Calculated properties

| Compound | Symmetry | System | Functional | Remark | Result |
|---|---|---|---|---|---|
| Pd in place of one Si atom 3.1 Å below the Si-terminated C54-TiSi2(111) surface | - | axes a < b < c | rev-vdW-DF2 | this method missed its lab check on pure metals; the clean surface is partly reconstructed | substitution energy (Pd taken from solid Pd, Si returned to solid Si) 0.43 eV; segregation energy (from the like site 4.4 Å deep, negative if this site is favored) -0.28 eV |
| hafnium oxide | - | O primary knock-on atom (PKA), monoclinic baddeleyite structure, axes a < b < c, β = 99°, bonded to 4 Hf, 192-atom cell at 0 K, kicked along [0.99 -1 -0.94], 71° from pointing at a bonded neighbour, on a line that passes 0.1 Å from the O atom 3.6 Å ahead, one trajectory after a recoil of 14.3 eV | r²SCAN | not checked against measurements; may be off, as a trajectory didn't conserve energy well | potential energy over the perfect crystal's (at the trajectory's highest frame) 11.63 eV |
| gas-phase dissociative ionization e⁻ + Sb(SiMe3)2 → Sb(SiMe3) + SiMe3⁺ + 2 e⁻ | - | - | r²SCAN-D4//ωB97X-D3(BJ) | not checked against measurements | thermochemical threshold energy at 0 K 8.67 eV |
| Ni3Sb | Pmmn, #59 | a < b setting | RPBE + Boltzmann transport | the same calculation in r2SCAN missed its lab check | phonon-limited resistivity at 673 K (along a) 25.6 μΩ cm; phonon-limited resistivity at 673 K (along b) 46.1 μΩ cm; phonon-limited resistivity at 673 K (along c) 34.7 μΩ cm; phonon-limited resistivity at 673 K (averaged over directions) 33.5 μΩ cm |